Crystal, Space group, Case, Method, Remark, Energy relative to the I-42d order [meV/atom]
chalcopyrite CdGeP2, I-42d, I-4 order, r2SCAN-L, doubtful: it includes the strain energy of another functional's geometry, -0.002